Calculated properties

FeBN₂ (space group P6̄m2, #187); DFT (r2SCAN); density of states at the Fermi level: 0.344 states/eV per atom; average v_F: 3.855 10⁵ m/s